DFT results

Crystal & Case & Method & Remark & Result \\
\hline
reaction Mo(CH2CHCH2)Cp(CO)2* → Mo(cyclo[CCHCHCHCH])(CH2CHCH2)(CO)2* + H* on Mo(110) & - & rev-vdW-DF2 & this method missed its lab check; it probably has a faster way to split & activation barrier relative to the adsorbed reactant 0.95 eV; ETS relative to the gas-phase reactant -4.22 eV \\
reaction cyclo[C(CH3)CH2CH2CHCH]* → MeCpH* + H* on Ru(0001) & MeCpH: 1-methylcyclopentadiene & rev-vdW-DF2 & this method missed its lab check & activation barrier relative to the adsorbed reactant 0.38 eV \\